{"compound": "trigonal BeSrSbH", "space_group": "P3m1", "method": "GGA-PBEsol", "lowest zone-center optical phonon frequency (negative if imaginary) [cm-1]": 126.0}
{"compound": "trigonal W2S3Se", "space_group": "P3m1", "method": "TASK", "calculated smallest valence-to-conduction band gap at the same k-point [eV]": 1.553}
{"compound": "monoclinic Be2CdRbCsO4", "space_group": "Cm", "method": "GGA-PBEsol", "Debye temperature from elastic wave velocities [K]": 250.6}
{"compound": "tetragonal AlIn6P7", "space_group": "I-4m2", "method": "GGA-PBEsol", "m_h* (harmonic average over directions) [m_e]": 0.161, "Hill shear modulus [GPa]": 33.77, "isotropic Young's modulus in the Voigt–Reuss–Hill (VRH) scheme [GPa]": 87.19, "c11 [GPa]": 122.4, "c12 [GPa]": 32.21}
{"compound": "tetragonal SnPt2TiCa", "space_group": "I-4m2", "method": "PET-MAD-S 1.6 (machine-learned potential)", "E_form [eV atom⁻¹]": -0.89}
{"compound": "TiHfC2", "space_group": "R-3m", "system": "on the lattice of TiVC2", "method": "HSE", "lowest zone-center optical phonon frequency (negative if imaginary) [cm-1]": 286.7}
{"compound": "orthorhombic Al2GaScN4", "space_group": "Pmm2", "method": "PET-OMat-S (machine-learned potential)", "remark": "without LO-TO splitting", "highest optical phonon frequency at Γ [cm-1]": 684}
{"compound": "tetragonal CuAuAgPSe4", "space_group": "I-4", "method": "SCAN0", "calculated band gap [eV]": 1.88}
{"compound": "rhombohedral AuMg2N", "space_group": "R-3m", "method": "DFT-LDA", "calculated band gap [eV]": 0.00}
{"compound": "Cd2HgSeTe2", "space_group": "P3m1", "method": "PET-OMAD-S (machine-learned potential)", "atomic volume [A^3/atom]": 32.3}
{"compound": "monoclinic Ga2AuAg3La2Mg2", "space_group": "C2", "method": "SevenNet-0 (machine-learned potential)", "lowest zone-center optical phonon frequency (negative if imaginary) [cm-1]": 26.42}
{"compound": "monoclinic Cu2BaSiSe2Te2", "space_group": "C2", "method": "r²SCAN", "atomic volume [A^3/atom]": 27.6}
{"compound": "rhombohedral Cu3PtTa2", "space_group": "R-3m", "method": "PET-MAD-S 1.6 (machine-learned potential)", "bulk modulus [GPa]": 206}
{"compound": "trigonal Zn3Se2Te", "space_group": "P3m1", "method": "PBEsol+D3", "calculated smallest valence-to-conduction band gap at the same k-point [eV]": 0.617}
{"compound": "CoPt3O6", "space_group": "Cmmm", "method": "r²SCAN", "remark": "not the ground state", "atomic volume [A^3/atom]": 11.1}
{"compound": "rhombohedral In7PAs5Sb", "space_group": "R3m", "method": "PET-OMat-S (machine-learned potential)", "E_form [eV atom⁻¹]": -0.20}
{"compound": "monoclinic Al2Ag2STeSe2", "space_group": "C2", "system": "-1% biaxial strain parallel to (001)", "method": "r²SCAN", "static dielectric constant ε_0": 8.7}
{"compound": "TiTaSnSe6", "space_group": "P3m1", "method": "HSE06+D3(BJ)", "atomic volume [A^3/atom]": 21.7}
{"compound": "cubic CaIn2O4 (calcium indate)", "space_group": "Fd-3m", "method": "DFT-LDA", "calculated smallest valence-to-conduction band gap at the same k-point [eV]": 2.015, "expt.": "CaIn2O4 (Pnma): band gap = 3.2 eV (powder, approximate, RuO2-loaded photocatalyst)"}
{"compound": "orthorhombic Ni5Mn", "space_group": "Cmmm", "method": "HSEsol", "net magnetization [μB/atom]": 1.28}
{"compound": "Au2CuSn", "space_group": "Pm", "method": "GGA-PBEsol", "calculated density [g/cm^3]": 13.39, "mean NN distance [Å]": 2.725, "unit-cell edge length a [Å]": 3.137, "cell parameter along the b axis [Å]": 4.152, "c [Å]": 5.488, "lattice parameter β (conventional cell) [deg]": 90.33}
{"compound": "trigonal MoHfS3Te", "space_group": "P3m1", "method": "rVV10", "lowest zone-center optical phonon frequency (negative if imaginary) [cm-1]": 22.12}
{"compound": "trigonal TlCdRbCl6", "space_group": "P312", "system": "at the lattice parameters of CsCdTlCl6", "method": "evGW@r2SCAN", "calculated smallest valence-to-conduction band gap at the same k-point [eV]": 5.816}
{"compound": "In2Ga5P7", "space_group": "R3m", "method": "DFT-LDA", "remark": "doubtful: it includes the strain energy of another functional's geometry", "E_form [eV atom⁻¹]": -0.33}